Calculated properties

Task: estimate the r2SCAN+rVV10 result for FH2K3(100) surface in Immm (film thickness 7.7 Å).
Answer: CBM depth below vacuum 0.48 eV

Q: What does DFT-r2SCAN give for a neutral bromine monovacancy in a sheet of Br6CdMn2 (periodic cell with 36 atoms)?
A: The CBM depth below vacuum is 3.61 eV.

Task: estimate the r2SCAN+rVV10 result for sulfur on the tellurium site in a sheet of IScTe (1 of 12 replaced) (remark: doubtful).
Answer: CBM depth below vacuum 4.39 eV

Q: What does DFT-HSE06 give for a two-dimensional structure of Pt3S2Se2Te2?
A: The CBM depth below vacuum is 4.25 eV.

Q: What does GAM give for a two-dimensional structure of AsGaSiTe in P3m1 (1 ML) (remark: doubtful)?
A: The CBM depth below vacuum is 4.04 eV.

Q: What does r2SCAN+D4 give for a two-dimensional structure of BiSbTe3 in P2_1/m (1 ML)?
A: The CBM depth below vacuum is 4.24 eV.

Task: estimate the TASK result for a sheet of ScTl5S4 in C2/m (1 layer).
Answer: CBM depth below vacuum 2.66 eV

Q: What does DFT-PBEsol give for the (110) surface of Cu2HfSe3 in C2/m (3.7 Å film)?
A: The CBM depth below vacuum is 4.41 eV.